cubic HPd3Tl [#221], r2SCAN structure by PBEsol -> Sharvin conductance per unit area through the (001) plane 0.156 ×10¹⁵ S/m², Sharvin conductance per unit area through the (110) plane 0.158 ×10¹⁵ S/m², Sharvin conductance per unit area through the (111) plane 0.159 ×10¹⁵ S/m²
aqueous cleavage of the Si-O bond of SiH(OH)2-OSiH3 (a cluster model of hydrogen silsesquioxane) by water (helped by H3PO4), 3 further explicit waters, etchant at 1 mol/L, associative path by r2SCAN-D4/SMD//B3LYP-D4 (remark: this method missed its lab check) -> free energy of activation ΔG_act (25 °C, max. rise from reactants or any prior minimum) 69.0 kJ mol⁻¹, lg(k/s⁻¹) per bond from Eyring theory at 25 °C and c(etchant) = 1 mol/L 0.7
gas-phase dissociative ionization e⁻ + SiMe2(OSiMe3)2 → SiMe2(OSiMe3) + OSiMe3⁺ (rearranged) + 2 e⁻, parent molecule: octamethyltrisiloxane by B2GP-PLYP-D3(BJ)//ωB97X-D3(BJ) (remark: not checked against measurements) -> thermochemical threshold at 0 K 12.01 eV
As2Se3 in non-crystalline form, reaction As-As + H2O → As-OH + H-As of one molecule with one As-As bond, at one 2.57 Å bond picked for a low transition state and for a low product, with the attacked As bonded to 2 Se and 1 As, and the leaving As to 2 Se and 1 As at angles of 97° and 98° to the bond, in the product by r2SCAN+rVV10 (remark: a learned potential made the glass) -> Bader charge on As at the site of attack 0.94 e, AIM charge on the departing arsenic atom 0.59 e, Bader charge q of the O from the incoming molecule -1.21 e, AIM charge on the hydrogen atom being transferred -0.22 e
the reaction SiHOCH(CH2N(CH3)2)(CH3)* → SiOCH(CH2N(CH3)2)(CH3)* + H* on Ni/Si-terminated NiSi(111) by harmonic transition-state theory on rev-vdW-DF2 (remark: this method missed its lab check on barriers; the saddle has no imaginary mode on a rigid slab) -> 300 °C reverse rate constant per site at unit coverages, log10(k/s⁻¹) 1.7
the reaction SiCl3F* → SiCl2F* + Cl* on Si-terminated PtSi(011) (axes b < a < c) by r2SCAN+rVV10//rev-vdW-DF2 (remark: the same calculation in rev-vdW-DF2 missed its lab check) -> activation energy from the adsorbed reactant 0.44 eV, ETS relative to the gas-phase reactant 0.01 eV
amorphous In-Ga-Zn oxide (In:Ga:Zn = 1:1:2), O atom (bonded to 1 Ga and 2 Zn; 3.94 Å from the defect) at an O vacancy holding one H (charge -1; as H on metal; the missing O was bonded to 1 In, 1 Ga and 2 Zn; nearest metals Zn at 2.1 Å, In at 2.3 Å, Zn at 2.3 Å, Ga at 2.5 Å and Ga at 3.4 Å) by r2SCAN (remark: not checked against measurements; a learned potential made the glass; metals trap two of the electrons, and in HSE06 such forms are almost never as stable as charge +1; includes a lasting rearrangement of the glass; without the cell's charged background, about 0.2 eV higher per unit of positive charge; with the core hole its sign may differ) -> initial-state O 1s binding energy relative to the average for oxygen in the defect-free film -0.60 eV, change in the atom's initial-state O 1s binding energy on introducing the defect -0.18 eV
cubic C [#227], Sc at a substitutional site, in its lowest form at each charge by r2SCAN -> defect relaxation volume for q = 0 13.2 Å^3, (dE_f/dε_∥)_min over orientations, (001) biaxial strain, tension positive, q = 0 -702 meV/%, max. slope of formation energy vs. (001) biaxial tensile strain across orientational variants of the defect, charge 0 -642 meV/%, rate of change of the formation energy with uniaxial-stress tensile strain along [110], q = 0, lowest value over orientations -480 meV/%, strain sensitivity of the defect formation energy under [110] uniaxial tensile stress, signed maximum over orientations (q = 0) -213 meV/%
one Ag atom on free-standing monolayer InSe with one Se vacancy in the upper face by RPBE on r2SCAN+rVV10 geometries (remark: not checked against measurements) -> penetration barrier from above, relative to the landing site 1.38 eV, through-sheet diffusion barrier from below, starting at the landing site 0.94 eV
aminated (001) surface of monoclinic HfO2 with 3.8 bridging NH2 and 3.8 bridging OH groups per nm², N atom (in C6H18HfN3; bonded to 2 C and Hf, and to Hf of the surface) of the adsorbed product of the step N-H* + Hf(NMe2)4 → N-Hf(NMe2)3* + HNMe2, coverage 0.95 per nm² by r2SCAN on r2SCAN+rVV10 geometries (remark: the surface is metastable, as it has a lower form; the product may have lower forms) -> ground-state partial charge on N from Bader analysis -1.25 e, final-state Bader charge of N, including the core-hole charge -1.19 e, Bader electrons gained by the adsorbate upon core-hole creation (overestimates the charge transfer) 0.21
2H-AlN, interstitial Al, charge -1, atom: N with 4 Al at 1.82 to 1.87 Å, 3.4 Å from the defect by r2SCAN ΔSCF (remark: such values missed their lab check) -> N 1s core-level binding energy shift from the defect-free crystal -1.03 eV, initial-state N 1s binding-energy shift with respect to the pristine crystal -0.95 eV, final-state contribution to the N 1s core-level shift relative to the perfect crystal -0.08 eV
reaction AlH2(acac)* → AlH(acac)* + H* on Al-terminated θ-CuAl2(001), acac: acetylacetonate by rev-vdW-DF2 (remark: this method missed its lab check) -> ETS relative to the gas-phase reactant -1.48 eV
rocksalt-structured AlN with substitutional Cr at a cation fraction of 25%, stress-free, one quasi-random Al36Cr12N48 cell by r2SCAN+rVV10 (remark: not checked against measurements; an electronic state is unsure) -> a 4.072 angstrom
AuAl2 [Fm-3m], C migration by the interstitial mechanism, under 1 bar each of CH4 and H2, as if the solution stayed dilute and no compound formed by r2SCAN+rVV10 + harmonic transition-state theory on rescaled r2SCAN geometries and vibrations (remark: not checked against measurements) -> log₁₀[Φ/(atoms m⁻¹ s⁻¹)] at 100 °C -37.9, log₁₀[Φ/(atoms m⁻¹ s⁻¹)] at 400 °C -8.2, log₁₀[Φ/(atoms m⁻¹ s⁻¹)] at 800 °C 5.8
the (11-21) twin boundary in WC-type MoP by PBEsol (remark: not checked against measurements) -> work of separation per unit area 4.41 J/m^2
orthorhombic AuCa [#63], r2SCAN structure, axes a < c < b by r2SCAN -> Sharvin conductance per unit area through the (111) plane 0.559 ×10¹⁵ S/m²
the gas-phase dissociation Ta(SH)3 → Ta(SH)2 + SH by r2SCAN-D4//ωB97X-D3(BJ) (remark: not checked against measurements; a ground state's spin is unsure; the neutral has a lower form) -> BDE at 0 K 3.88 eV
otherwise H-terminated Ge(001)-(2×1) with a top layer of Si, reaction Cl* + H* → HCl(g) (recombinative desorption; both atoms leave one Si atom) with both atoms from the first of two neighbouring top atoms that aren't dimerised (SiH-Cl and SiH-H), 2.56 nm² cell by RPBE//r2SCAN+rVV10 (remark: r2SCAN+rVV10 missed its lab check on barriers) -> activation energy 2.37 eV, activation energy of the reverse reaction starting from the adsorbed products 0.57 eV
gas-phase dissociation BMe2(NCO) → BMe(NCO) + CH3 by ωB97M-V//ωB97X-D3(BJ) (remark: not checked against measurements) -> BDE at 0 K 4.45 eV
bulk InP (F-43m) in which 3.7% of the phosphorus sites are occupied by tellurium (impurity density 7.3×10²⁰ cm⁻³), periodic array of neutral dopants, at the undoped r2SCAN+rVV10 lattice, no spin-orbit coupling by HSE06 on r2SCAN geometries (remark: not checked against measurements; the sampled k-points may miss some valleys) -> EF − EC (undoped host with the same number of electrons in jellium) 1.020 eV
clean Si(111)-2×2 with adatoms, band of the antisymmetric C-H stretch of CH3 bonded to Si (2 modes per cell) at the reacting site after the step SiH3CH3(g) → SiH2CH3* + H* (at an adatom and the nearest rest atom (bare Si and bare Si)), 1.5 nm² cell by PBEsol (remark: not checked against measurements; the product may have lower forms; rough, from few k-points) -> total in-plane IR intensity per cell (both components added) 1.6 km/mol
fluorinated α-Al2O3(0001) with 15.3×10¹⁴ F/cm², reaction AlI2* + F* + HI(g) → AlI3* + HF(g) at a top Al atom (originally bonded to 3 O and 3 F), 1.37 nm² cell by r2SCAN+rVV10 (remark: not checked against measurements) -> ΔE_uptake of the ligand 0.99 eV
alpha-quartz O2Si, pair made of C substituting for Si and the Cu interstitial, in its lowest form at each charge by DD-r2SCAN (remark: the supercell may bias an open shell's anisotropy; not checked against measurements) -> algebraically smallest eigenvalue of Pij, the elastic dipole tensor, in the 0 charge state (positive if the crystal expands) -3.9 eV, second-largest principal component of the elastic dipole tensor for charge state 0 (positive if the defect expands the lattice) 8.1 eV, largest principal value of the elastic dipole tensor in charge state 0 (positive for lattice expansion) 12.8 eV
gas-phase dissociation AlMe2(OH2) → AlMe2 + H2O by PBE0-D3(BJ)//ωB97X-D3(BJ) (remark: not checked against measurements) -> BDE at 0 K 0.51 eV
the aqueous cleavage of the Si-O bond of Si(OSiH3)2(CH3)-OSiH3 (a cluster model of a low-k organosilicate) by H2F3⁻, 3 further explicit waters, etchant at 1 mol/L, associative path by ωB97M-V/SMD//B3LYP-D4 (remark: this method missed its lab check) -> relative Gibbs energy of the pre-reactive complex (25 °C, separated reactants as zero) 34.2 kJ mol⁻¹, relative Gibbs energy of TS1 (Si-F formation, 25 °C, separated reactants taken as zero) 65.4 kJ mol⁻¹, Gibbs free energy of the intermediate (adduct) relative to the separated reactants at 25 °C 61.8 kJ mol⁻¹, ΔG of the product complex vs. separated reactants (25 °C) 24.2 kJ mol⁻¹
clean (0001) surface of ruthenium, reaction Hf(NO3)4 → HfN4O12* (with its ring open) at a full inhibitor layer of bis(dimethylamino)dimethylsilane (bound by SiMe2(NMe2)2 → SiC6H17N2* + ½ H2; 1.9 per nm²), less one molecule per cell,, 1.57 nm² cell, gas at 10 Pa by transition-state theory on rev-vdW-DF2//r2SCAN+rVV10 (remark: not checked against measurements; an upper limit; other bonds change too; with estimated vibrations) -> log10(net TOF / s⁻¹) at 150 °C, without competing reactions 4.1, log10(net TOF / s⁻¹) at 250 °C, without competing reactions 4.0, log10(net TOF / s⁻¹) at 350 °C, without competing reactions 4.0
clean (110) surface of molybdenum, reaction SiMe3(NHSiMe3) → C6H18NSi2* + H* (by C-H scission; SiMe3(NHSiMe3) = hexamethyldisilazane), 1.12 nm² cell by rev-vdW-DF2//r2SCAN+rVV10 (remark: r2SCAN+rVV10 missed its lab check on barriers) -> activation barrier from the adsorbed state 0.39 eV, apparent barrier (transition state vs. separated reactants) -0.48 eV
rutile TiO2 with 1 La_Ti and 1 H_i per 16-f.u. cell, lowest arrangement found, stress-free, space group P1, the ideal rutile cell's axes a ≤ b, single domain at 0 K and fixed strain by LDA (remark: the same calculation in r2SCAN+rVV10 missed its lab check; the rutile cell is partly reconstructed; the rutile cell can't hold a distortion that may lower it; the cell is polar, so this may be a frozen ferroelectric's response; undoped rutile TiO2 comes out much too soft) -> lowest eigenvalue of ε(0) 107, intermediate principal value of the static permittivity tensor 170, maximum principal static relative permittivity 208
am-In2O3, In atom (with a share of the trapped electrons; neighbours O at 2.08, 2.13, 2.17 and 2.59 Å; nearest metal In at 2.89 Å; 1.43 Å from the defect) at an O vacancy holding one H (charge -1; as H on metal; the missing O was bonded to 3 In; nearest metals In at 1.4 Å, In at 1.9 Å, In at 2.3 Å, In at 3.1 Å and In at 3.8 Å) by r2SCAN ΔSCF (remark: not checked against measurements; a learned potential made the glass; metals trap two of the electrons, and in HSE06 such forms are almost never as stable as charge +1; without the cell's charged background, about 0.2 eV higher per unit of positive charge) -> ΔBE(In 3d) relative to the In mean in the defect-free film -0.07 eV
SiF3 + HF abstraction channel of the gas-phase H + SiF4 reaction by ωB97X-D3(BJ) -> entropy change from separated reactants to the transition state on the doublet potential energy surface at 298 K and 1 bar -73.7 J/(mol K), vibrational zero-point component of Δ‡H on the doublet PES referenced to the separated reactants 7.8 kJ mol⁻¹
gaseous ZnEt(OSiH3), name: ethyl(siloxo)zinc by ωB97M-V//ωB97X-D3(BJ) -> Zn 4s character of the excess-electron orbital in the relaxed anion 43 %, C 2p character of the excess-electron orbital in the relaxed anion 13 %, C 2s character of the excess-electron orbital in the relaxed anion 5 %, O 2p character of the excess-electron orbital in the relaxed anion 5 %, residual weight of the relaxed anion's extra-electron orbital after projecting out the occupied free-atom shells 28 %, r.m.s. radius of the attached electron's orbital in the geometry-optimised anion 2.3 angstrom
dissociative electron attachment to gas-phase SiOClBr yielding SiClBr⁻ + O by PBE0-D3(BJ)//ωB97X-D3(BJ) (remark: not checked against measurements) -> thermochemical threshold at 0 K 3.90 eV